Crystal; Symmetry; Case; measured; Theory; Remark; Effective mass of electrons [mₑ]
HfZrNi2Sn2; R3m; +2% uniaxial strain along [0001]; -; SCAN; -; 0.54
Cd5ZnS5Se; P2; -1.5% uniaxial strain along [001]; -; r²SCAN; -; 0.15
rubidium cesium scandium fluoride Rb2CsScF6; I4/m; under biaxial strain of -2.4% in the (110) plane; -; r²SCAN; -; 0.52
copper cobalt aluminum selenide CuCo4AlSe8; F-43m; -; -; PBE; doubtful: the gap is so narrow that the bands may be inverted; 0.40
Hf3N2O3; Cmcm; +2.25% uniaxial strain along [001], other dimensions held; -; rev-vdW-DF2; -; 0.92
potassium bismuth hafnium oxide KBiHf2O6; Pmm2; +3% [100] uniaxial strain, lateral dimensions fixed; -; PBE; -; 1.41
AlSb; F-43m; +1% uniaxial strain along [111]; unstrained AlSb (F-43m): electron mass 0.3 m_e (mean value); PBE+D3(BJ); doubtful: the k-points may have missed a band edge, or a crossing of bands; 0.34
sodium lanthanum zirconium oxide NaLaZr2O6; P4/mmm; external pressure of 16 GPa; -; r²SCAN; doubtful; 0.59
scandium nickel antimonide ScNiSb; F-43m; at the lattice parameters of YNiSb; -; PBEsol; doubtful: the gap is so narrow that the bands may be inverted; 0.86
calcium aluminum hafnium oxide CaAl2HfO6; Imm2; -; -; AM05; -; 1.11
Ga6Se5S; Cm; -; -; PBE+D3; -; 0.12
yttrium gallium nitride YGa2N3; P-3m1; -; -; PBEsol; -; 0.30